Computed values

We ran LAK on ScPtGe (space group Pnma) (relaxed using the r2SCAN functional, b the shortest axis and c the longest) and found that its ballistic conductance per area (across the (111) plane) is 0.479 ×10¹⁵ S/m². When antipolar orthorhombic (Pbca) ZrO2 with Al on 6.25% of the cation sites and compensating vacancies on 1.56% of the O sites (clamped to the polar phase's (111) plane at -2% biaxial strain, in its own lowest orientation, one quasi-random Zr30Al2O63 cell) is calculated with r2SCAN+rVV10 (remark: not checked against measurements), the calculated band gap (counting any defect levels) is 4.22 eV. We ran DFT (PBEsol) on randomly distributed N vacancies in ZrN (zirconium nitride) (space group Fm-3m) (24% of N sites, equivalent to 12.0 per 100 total lattice sites) and found that its shortest distance from N to the nearest N is 3.18 Å, its shortest distance from N to the nearest Zr is 2.18 Å and its shortest distance from Zr to the nearest Zr is 3.07 Å. When Au_C in 4H-silicon carbide (site 2b, first coordination shell 4 × Si, average site–Si distance 1.88 Å) is calculated with r2SCAN with HSE06 band edges (remark: such peaks were too low in GaN), the emission peak if radiative (hole capture at charge +1) is 1.45 eV. We ran DD-PBE0 + transition-state theory with r2SCAN prefactors on an O vacancy in amorphous Ga2O3 (mean over samples) (remark: a learned potential made the glass; not checked against measurements) and found that its log10 of the defect's diffusivity in cm²/s (at 100 °C, Fermi level at the conduction band minimum, with trapping at charge 0) is -47.1, its log10 of the defect's diffusivity in cm²/s (at 200 °C, Fermi level at the conduction band minimum, with trapping at charge 0) is -37.3, its log10 of the defect's diffusivity in cm²/s (at 300 °C, Fermi level at the conduction band minimum, with trapping at charge 0) is -30.9 and its log10 of the defect's diffusivity in cm²/s (at 400 °C, Fermi level at the conduction band minimum, with trapping at charge 0) is -26.4. We ran ωB97M-V/C-PCM//B3LYP-D4 with no outer waters on the aqueous-phase conversion of [La(H2O)9]³⁺ to [La(NH3)(H2O)7]³⁺ by uptake of neutral NH3 and loss of 2 H2O (remark: the same calculation in ωB97M-V/SMD missed its lab check) and found that its log10 of the binding constant at 25 °C is -2.4. We ran HSE06 + Boltzmann transport with a constant mean free path on A15 Nb3Ga (space group Pm-3n) (r2SCAN structure) (remark: the same calculation in r2SCAN missed its lab check; the lattice has imaginary phonons at 295 K in one or more functionals; the mean Hall coefficient's sign depends on the scattering that is assumed) and found that its ordinary weak-field Hall coefficient at 295 K (negative if electron-like) is -0.710 ×10⁻¹⁰ m³/C. When the gas-phase reaction AlH2(tBu) → AlH + isobutane is calculated with ωB97M(2)//PBE0-D3(BJ) (remark: not checked against measurements), the reaction enthalpy at 298 K is 84.9 kJ/mol. We ran transition-state theory on PBE0-D3(BJ) on the gas-phase reaction SeH(tBu) → SeH2 + Me2C=CH2 (remark: not checked against measurements) and found that its log10 of the high-pressure rate constant in s⁻¹ (200 °C) is -9.0, its log10 of the high-pressure rate constant in s⁻¹ (300 °C) is -5.0 and its log10 of the high-pressure rate constant in s⁻¹ (400 °C) is -2.1. We ran transition-state theory on optB88-vdW//r2SCAN+rVV10 on MoO2Cl2 adsorbed on a full inhibitor layer of 1,2-ethanedithiol (bound by ethanedithiol + OH* → C2H5S2* + H2O; 2.7 per nm²), less one molecule per cell, on amorphous Al2O3 with 7.2 OH per nm² (1.11 nm² cell) (remark: not checked against measurements; one patch of a glass that a learned potential made; the slab has a lower form; with estimated vibrations) and found that its Arrhenius activation energy of molecular desorption (400 °C) is 1.51 eV, its log10 of the rate constant of molecular desorption in s⁻¹ (250 °C) is 4.2, its log10 of the rate constant of molecular desorption in s⁻¹ (400 °C) is 7.5 and its log10 of the rate constant of molecular desorption in s⁻¹ (550 °C) is 9.5. When [Pd(SO4)(H2O)3](aq) (square planar, singlet, ligand bound by 1 sulfuryl O; ligand, in any protonation state: sulfate) is calculated with B3LYP-D4/C-PCM with no outer waters, the bond length from Pd to the ligand's sulfuryl O is 1.993 Å, the shortest bond length from Pd to water is 2.039 Å and the longest bond length from Pd to water is 2.073 Å. When the gas-phase dissociative electron attachment e⁻ + SiH3(tBu) → SiH3⁻ + tBu is calculated with PBE0-D3(BJ)//ωB97X-D3(BJ) (remark: not checked against measurements), the thermochemical threshold energy at 0 K is 1.81 eV. When F_C in cubic diamond (carbon) (spin state with total moment 2 μB for defect charge -1 and 1 μB for defect charge -2) is calculated with DD-r2SCAN, the mass-weighted displacement ΔQ between the charge states (-1/-2) is 0.63 amu^½ Å and the largest displacement of an atom between the charge states (-1/-2) is 0.13 Å. We ran harmonic transition-state theory on RPBE//rev-vdW-DF2 on the reaction Ru(CH3CH)Cp(CO)2* → RuCp(CO)2* + CH3CH* on Ru(10-11) (remark: the barrier may be far too high, as the path may not begin at the reactant's lowest pose) and found that its log10 of the forward rate constant in s⁻¹ (200 °C) is 6.1, its log10 of the forward rate constant in s⁻¹ (300 °C) is 7.4, its log10 of the forward rate constant in s⁻¹ (400 °C) is 8.3 and its log10 of the backward rate constant in s⁻¹ (300 °C, per site at unit coverages) is 0.0. We ran r2SCAN meta-GGA on a Ga atom (bonded to 4 O; to 5 O without the defect; 2.29 Å from the defect) at an O vacancy (charge +2; the missing O was bonded to 2 In and 1 Ga; nearest metals In at 2.2 Å, In at 2.2 Å, Ga at 2.3 Å, Ga at 3.5 Å and Ga at 3.5 Å) in a-In-Ga-O (cation ratio In:Ga = 1:1) (remark: not checked against measurements; a learned potential made the glass; without the cell's charged background, about 0.2 eV higher per unit of positive charge; with the core hole its sign may differ) and found that its initial-state Ga 1s binding-energy shift (relative to its element's mean in the defect-free film) is 0.51 eV and its initial-state Ga 1s binding-energy shift (relative to the same atom without the defect) is 0.68 eV. When the reaction O-H* + Si(nPr)Cl3 → O-Si(nPr)Cl2* + HCl (first ligand exchange) on monoclinic HfO2(-111) with hydroxyl coverages of 2.3 OH/nm² (terminal) and 2.3 OH/nm² (bridging) (1.31 nm² simulation cell) is calculated with r2SCAN+rVV10, the length of the new Si-O bond in the product is 1.58 Å. We ran r2SCAN meta-GGA on an O atom (bonded to 1 In, 1 Ga and 1 Zn; 3.42 Å from the defect) at interstitial H (charge -1; as a hydroxyl; nearest metals Zn at 2.2 Å, Zn at 2.3 Å, Ga at 2.4 Å, In at 2.7 Å and In at 3.0 Å) in amorphous InGaZnO4 (a-InGaZnO4) (remark: such values missed their lab check; a learned potential made the glass; it may ionize in a larger cell; metals trap two of the electrons, and in HSE06 such forms are almost never as stable as charge +1; includes a lasting rearrangement of the glass) and found that its quadrupole coupling C_Q of ¹⁷O is 4.18 MHz and its field-gradient asymmetry η is 0.84. We ran r2SCAN meta-GGA on interstitial S diffusion in RuSi (ruthenium monosilicide) (space group Pm-3m) (rate-limiting transition state for 3D diffusion, S with 3 Si and 2 Ru neighbors) and found that its shortest S-Si distance is 2.02 Å, its shortest S-Ru distance is 2.08 Å, its distance of S from the nearest ideal Si site is 1.54 Å and its length of S's hop is 1.67 Å. When SiCl(CH3)2(a) → Si(CH3)2(a) + Cl(a) on the W(110) facet is calculated with rev-vdW-DF2 (remark: not checked against measurements), the reaction energy (each species adsorbed separately) is -0.74 eV. When gas-phase CH2FCHF2 fragmenting into CH2FCF2 and atomic hydrogen (parent molecule: 1,1,2-trifluoroethane) is calculated with B2GP-PLYP-D3(BJ)//ωB97X-D3(BJ) (remark: not checked against measurements), the bond dissociation energy at 0 K is 4.21 eV. When a 4-layer stack of MoSe2 in AbA BcB CaC AbA stacking (sites lettered from the bottom, anions in capitals, doped by two symmetric gates, carriers at 300 K, atoms held fixed) is calculated with rev-vdW-DF2 (remark: not checked against measurements), the share of the carriers on layer 3 from the bottom with 1×10¹³ electrons per cm² is 0.24, the share of the carriers on layer 4 from the bottom with 1×10¹³ electrons per cm² is 0.08, the share of the carriers on layer 1 from the bottom with 3×10¹³ electrons per cm² is 0.30, the share of the carriers on layer 2 from the bottom with 3×10¹³ electrons per cm² is 0.32, the share of the carriers on layer 3 from the bottom with 3×10¹³ electrons per cm² is 0.25 and the share of the carriers on layer 4 from the bottom with 3×10¹³ electrons per cm² is 0.14. When w-AgI with a 180° domain wall on (21-30) (IDB*, kink density 1 per 2.5 cells, wall displacement via kink migration, ε_xx = ε_yy = +3% with z along the polar axis) is calculated with r2SCAN meta-GGA (remark: not checked against measurements), the wall energy is 29.1 mJ/m², the barrier for the whole wall to move one step is 12.2 mJ/m² and the change in polarization across the wall is 37.0 μC/cm². When one He atom in BPSG with an atomic ratio B:P:Si = 3:2:14 (modeled as Si28B6P4O75) (at one cell's bottleneck, in a ring of 5 Si, 1 B, 1 P and 7 O atoms, centred 2.23 Å from the nearest atom of the undisturbed glass, closest contact He to B 2.41 Å) is calculated with r2SCAN+rVV10 (remark: the glass is a bond-switching model), the length of the hop over the barrier is 6.3 Å, the largest net move of an atom of the glass in the hop over the barrier is 0.1 Å, the barrier of that single hop from its shallower side (at coarser settings) is 0.18 eV and the barrier of that single hop from its deeper side (at coarser settings) is 0.18 eV. When the reaction Si-N + HCl → Si-Cl + H-N of one molecule with one Si-N bond in non-crystalline Si3N4 (for one 1.74 Å Si–N bond chosen for its low-energy transition state, attacked Si coordinated by 4 N, leaving N by 3 Si, Si–N–Si angles 91° and 124° to that bond) is calculated with rev-vdW-DF2 on r2SCAN+rVV10 geometries (remark: the same calculation in r2SCAN+rVV10 missed its lab check on reaction energies; a learned potential made the glass; the molecule falls apart with no barrier; the attacked bond doesn't fully break), the reaction energy (from the free gas and the empty glass, negative if favourable) is 1.64 eV. When a C atom (in C4F4; bonded to 2 F and C, and to Mo of the surface) of reacted hexafluorobutadiene (split into C4F4 (on Mo) and 2 × F (on Mo)) on pristine Mo(110) (surface concentration Γ = 0.89 nm⁻²) is calculated with RPBE ΔSCF on r2SCAN+rVV10 geometries (remark: its lab check passed, but had no case like this; other products may be lower), the core-level C 1s binding energy (from the Fermi level, calibrated to one measured line) is 287.04 eV. When an isolated Au atom on H–Si(111) with one H bonded to every outermost Si atom is calculated with HSE06+D3(BJ)//r2SCAN+rVV10 (remark: the same calculation in r2SCAN+rVV10 missed its lab check on metal adatoms; it has partly or wholly broken a bond of the surface), the adsorption energy from the free atom (negative if bound) is -1.284 eV. We ran CCSD(T)//ωB97X-D3(BJ) on dissociative electron capture by gaseous ZrH2F to give ZrH2 + F⁻ (remark: not checked against measurements) and found that its thermochemical threshold energy at 0 K is 3.66 eV. We ran r2SCAN+SOC on L12 PtCu3 (remark: not checked against measurements) and found that its squared Drude plasma energy is 42.1 eV². We ran ωB97M-V/SMD//B3LYP-D4 on the second transition state in the aqueous cleavage of the Si-O bond of Si(OH)3-OH by HF with HCl (3 further explicit waters, etchant at 1 mol/L, its parts already together, associative path; at this point: 2 H transfers) and found that its Si-O Wiberg bond order (bond to the leaving group) is 0.72, its intrinsic atomic orbital charge on the central Si is 1.93 e and its intrinsic atomic orbital charge on the leaving O is -0.92 e. We ran dielectric-dependent range-separated hybrid r2SCAN on 1T-ZrSe2 (monolayer, free-standing), defect: Ti adatom (remark: a further charge may be stable) and found that its most stable charge with Fermi level in mid gap is 1 e, its highest stable charge is 2 e and its lowest stable charge is -2 e. We ran r2SCAN+rVV10 on the reaction SiH2(g) + H* → SiH3* (insertion in a surface bond) at a surface Ge atom on hydrogen-terminated Ge(111) surface (1.25 nm² simulation cell) (remark: not checked against measurements; no saddle was found) and found that its activation barrier (from the start of the path) is 0.00 eV. When the S_Al defect in the topmost plane of the Al-terminated (110) surface of Al3Ti is calculated with BEEF-vdW on rescaled rev-vdW-DF2 geometries (remark: the same calculation in rev-vdW-DF2 missed its lab check on pure metals; reference state: not fully relaxed), the segregation energy (from the like site 5.4 Å deep, negative if this site is favored) is -1.37 eV.